Calculated properties

WSe2 (tungsten diselenide) (space group P-62c) by optB86b-vdW → interlayer sliding barrier 0.19 meV Å⁻², interlayer slip barrier (harder-to-shear interface if there are two) 0.19 meV Å⁻²
BSe (boron monoselenide) (space group R3m) by r2SCAN+D4 → interlayer sliding barrier 0.85 meV Å⁻², interlayer slip barrier (harder-to-shear interface if there are two) 0.85 meV Å⁻²
HfCl (hafnium monochloride) (space group R-3m) by r2SCAN+rVV10 → interlayer sliding barrier 1.01 meV Å⁻²
Zr2BBr2 (space group R-3m) by rev-vdW-DF2 → interlayer sliding barrier 0.97 meV Å⁻², interlayer slip barrier (harder-to-shear interface if there are two) 0.97 meV Å⁻²